Simulation summary

* PbZrSr2O6 in No. 146: r2SCAN meta-GGA (remark: doubtful) hole effective mass (harmonic mean over directions) 1.161 m_e, highest Γ-point phonon frequency of the simulation cell 733.5 cm⁻¹
* Ti6CN5 in No. 164, B-on-N substitution (site 3 of 3), 1 in every 20 substituted: r2SCAN meta-GGA near-Fermi-level density of states (DOS, window half-width ≈ 0.4 eV) 0.372 states/eV per atom
* Hf2MnRh in Fm-3m, (110) surface, 11.2 Å film: EV93 electron work function 3.7 eV
* PdRhBaSb2 in No. 129: r²SCAN+D3(BJ)+SOC near-Fermi-level density of states (DOS, window half-width ≈ 0.2 eV) 0.530 states/eV per atom
* AlPt2CaGe in No. 129, neutral Ca-on-Al antisite, supercell of 30 atoms: r2SCAN meta-GGA near-Fermi-level density of states (DOS, window half-width ≈ 0.4 eV) 0.489 states/eV per atom
* V3Zr4N7 in No. 160: r2SCAN meta-GGA ΔEf -1.5 eV atom⁻¹
* MoW2NbS8 in No. 25: GFN1-xTB (tight binding) near-Fermi-level density of states (DOS, window half-width ≈ 0.4 eV) 0.395 states/eV per atom
* Bi5Pb2Ba4 in No. 10: DFT-LDA ΔEf -0.7 eV atom⁻¹
* GaIn5Sb6 in No. 3: vdW-DF theoretical HOMO-LUMO gap 0.000 eV
* In4Ga2AsSb5 in P3m1, Pb substituting for In (site 2 of 4), 1 in 12: vdW-DF3-opt1 (remark: doubtful) ΔE_sub 0.8 eV
* ordered Ta0.5Nb0.5Sn2 in No. 140, Pb-on-Sn substitution, 1 in every 16 substituted: HSE06 hybrid DFT near-Fermi-level density of states (DOS, window half-width ≈ 0.4 eV) 0.436 states/eV per atom
* Sc4C2SbP in P-6m2, As substituting for Sb, 1 in 4: r²SCAN-L (remark: doubtful: it includes the strain energy of another functional's geometry) ΔE_sub -0.1 eV